[HSE] KOCN [Ima2]: calculated smallest direct band-gap energy E_g,dir = 6.61 eV
[HSE] Al2SeS2 [Cc]: calculated smallest direct band-gap energy E_g,dir = 3.21 eV